formula & symmetry & case & observed & functional & remark & result \\
\hline
CoCu5 & P4/mmm & - & - & r2SCAN & - & crystal density 9.172 g/cm³; nearest-neighbor distance averaged over all atoms 2.495 angstrom; unit cell dimension a 2.495 angstrom; cell length c 10.96 angstrom; mean bond length between the Cu site and its 12 nearest neighbours 2.523 angstrom \\
InHgMoF6 & P312, #149 & - & - & HSE06 & doubtful: two programs disagree under PBEsol & crystal density 4.091 g/cm³; cell length c 5.056 angstrom; mean bond length between the Hg site and its 6 nearest neighbours 3.143 angstrom \\
GaIn3P4 & Pmm2, #25 & - & - & r2SCAN & - & crystal density 4.598 g/cm³; nearest-neighbor distance averaged over all atoms 2.462 angstrom; unit cell dimension a 4.089 angstrom; unit-cell parameter b 8.198 angstrom; cell length c 5.796 angstrom; mean bond length between the P site and its 4 nearest neighbours 2.510 angstrom \\
In2Ge2Te7 & Fd-3m, #227 & - & - & r2SCAN & - & crystal density 5.957 g/cm³; nearest-neighbor distance averaged over all atoms 2.870 angstrom; unit cell dimension a 14.14 angstrom; average distance from the Te site to its first coordination shell 2.864 angstrom \\
TiAgSn & F-43m & - & - & PBEsol & not the ground state & crystal density 7.369 g/cm³; nearest-neighbor distance averaged over all atoms 2.718 angstrom; unit cell dimension a 6.277 angstrom; mean bond length between the Ti site and its 4 nearest neighbours 2.718 angstrom \\
AuInS2 & I-42d & - & - & r2SCAN & - & crystal density 6.458 g/cm³; nearest-neighbor distance averaged over all atoms 2.498 angstrom; unit cell dimension a 5.802 angstrom; cell length c 11.49 angstrom; mean bond length between the Au site and its 4 nearest neighbours 2.515 angstrom \\
Pb3BaO4 & I4mm, #107 & uniaxial strain ε = +1.5% along [100] & - & r2SCAN & - & crystal density 8.031 g/cm³; nearest-neighbor distance averaged over all atoms 2.347 angstrom; shortest center-to-vertex distance in the Ba coordination polyhedron 2.561 angstrom; largest Ba–ligand distance in the first coordination shell 2.561 angstrom; avg. transverse strain ε_T -0.996 % \\
VRuTaO6 & P42nm & - & - & r2SCAN & doubtful & crystal density 7.383 g/cm³; nearest-neighbor distance averaged over all atoms 1.931 angstrom; unit cell dimension a 4.698 angstrom; cell length c 8.743 angstrom; mean bond length between the Ru site and its 6 nearest neighbours 2.031 angstrom \\
ZrNa2RbKTe4 & P2, #3 & - & - & HSE06 & - & crystal density 3.224 g/cm³; nearest-neighbor distance averaged over all atoms 3.044 angstrom; unit cell dimension a 7.278 angstrom; unit-cell parameter b 7.244 angstrom; cell length c 8.025 angstrom; angle β between the conventional lattice vectors a and c 109.9 deg \\
YSc2Al2N5 & I4/mmm & - & - & r2SCAN & - & crystal density 4.511 g/cm³; nearest-neighbor distance averaged over all atoms 2.096 angstrom; unit cell dimension a 3.177 angstrom; cell length c 22.08 angstrom; mean bond length between the Al site and its 6 nearest neighbours 2.221 angstrom \\
GaOsZr & P-62m, #189 & - & - & r2SCAN & - & crystal density 11.81 g/cm³; nearest-neighbor distance averaged over all atoms 2.621 angstrom; unit cell dimension a 7.077 angstrom; cell length c 3.415 angstrom; mean bond length between the Ga site and its 9 nearest neighbours 2.687 angstrom \\
Cs2SnCl4I2 & I4/mmm & - & - & HSE06 & - & crystal density 3.742 g/cm³; nearest-neighbor distance averaged over all atoms 2.869 angstrom; unit cell dimension a 8.067 angstrom; cell length c 10.64 angstrom; mean nearest-neighbor distance d_NN(I) 2.821 angstrom \\
bcc K & - & ε_biax = -1% in the (001) plane & unstrained K (Im-3m): density = 860 kg/m³ (at STP) & r2SCAN & - & crystal density 0.855 g/cm³; nearest-neighbor distance averaged over all atoms 4.622 angstrom; shortest center-to-vertex distance in the K coordination polyhedron 4.622 angstrom; largest K–ligand distance in the first coordination shell 4.622 angstrom; lattice strain Δd/d_0 of the (001) planes 1.441 % \\
GaLiSeS & I2_12_12_1, #24 & - & - & r2SCAN & - & crystal density 3.611 g/cm³; nearest-neighbor distance averaged over all atoms 2.360 angstrom; unit cell dimension a 5.657 angstrom; unit-cell parameter b 5.787 angstrom; cell length c 10.54 angstrom; average nearest-neighbor distance around S (CN = 4) 2.372 angstrom \\
LiAsN2 & I-42d, #122 & - & - & r2SCAN & - & crystal density 4.205 g/cm³; nearest-neighbor distance averaged over all atoms 1.867 angstrom; unit cell dimension a 4.703 angstrom; cell length c 7.847 angstrom; mean bond length between the As site and its 4 nearest neighbours 1.794 angstrom \\
ZnMg3SeTe2S & Pm & - & - & r2SCAN & - & crystal density 3.786 g/cm³; nearest-neighbor distance averaged over all atoms 2.524 angstrom; unit cell dimension a 5.969 angstrom; unit-cell parameter b 4.272 angstrom; cell length c 8.677 angstrom; angle β between the conventional lattice vectors a and c 90.29 deg \\